First-principles data

compound & system & theory & remark & force pulling the HCl fragment back toward the surface at 35.8 fs [eV/Å] & force pulling the HCl fragment back toward the surface at 74.8 fs [eV/Å] & force pulling the HCl fragment back toward the surface at 119.8 fs [eV/Å] & force pulling the HCl fragment back toward the surface at 169.3 fs [eV/Å] & force pulling the HCl fragment back toward the surface at 224.8 fs [eV/Å] & force pulling the HCl fragment back toward the surface at 286.3 fs [eV/Å] \\
\hline
initially bare amorphous HfO$_2$, then with 10.0 HCl per nm² added & recoil ejection of HCl from the surface, kick along the outward normal to the group HCl as a whole, which has no covalent bonds to the surface and whose Cl lies 1.31 Å below the highest atom, 1.19 nm² cell at 0 K, one trajectory after a recoil of 0.4014 eV & r²SCAN molecular dynamics & may be off, as the trajectory didn't conserve energy well; a learned potential made the glass & 0.17 & 0.12 & 0.10 & 0.07 & 0.06 & 0.05 \\